Simulation summary

| Compound | Case | Method | Remark | Result |
|---|---|---|---|---|
| Ti(N(CH3)2)4/Al(CH3)3/H2 thermal ALD of Al3Ti on Al-terminated Al3Ti(110) | doses: 10 Pa for 2 s then 100 Pa for 10 s then 100 Pa for 10 s, with 5 s purges | a mean-field microkinetic model on optB88-vdW//rev-vdW-DF2 (worse than guessing on published processes) | this model missed its lab check; the model has no sink for the precursor's carbon, so any that stays limits growth; saturation is unsure, as dense layers rebuild the surface; no growth of Al3Ti, with solid TiC favoured; that may be false, as this functional puts deposition too far uphill; not yet steady | net Al growth per cycle (100 °C) -0.0060 atoms/nm²; net Ti growth per cycle (100 °C) 0.00 atoms/nm²; net Al growth per cycle (200 °C) -0.023 atoms/nm²; net Ti growth per cycle (200 °C) 0.0050 atoms/nm² |
| thermal ALD of RuAl on Al-terminated RuAl(100) from Ru(tmm)(CO)3, then Al(C2H5)3 | doses: 10 Pa for 2 s then 100 Pa for 10 s, with 5 s purges, tmm: trimethylenemethane | a mean-field microkinetic model on RPBE//rev-vdW-DF2 (worse than guessing on published processes) | this model missed its lab check; growth from the precursor alone may be false; the model has no sink for the precursor's carbon, so any that stays limits growth; no growth of RuAl, with solid C favoured; that may be false, as this functional puts deposition too far uphill | net Al growth per cycle (200 °C) 0.00 atoms/nm²; net Ru growth per cycle (200 °C) 0.00 atoms/nm²; net Al growth per cycle (300 °C) 0.00 atoms/nm²; net Ru growth per cycle (300 °C) 0.00 atoms/nm² |